{"formula": "intermetallic Rh3CuIn4", "sg": "P4/mmm", "xc": "PBEsol", "softest optical mode frequency at q = 0 (negative if unstable) [cm^-1]": 59.62}
{"formula": "3R-NbSe2", "case": "[11-20] axis strained by -1.5%, remaining dimensions unchanged", "xc": "r2SCAN+D3(BJ)", "softest optical mode frequency at q = 0 (negative if unstable) [cm^-1]": 135.7}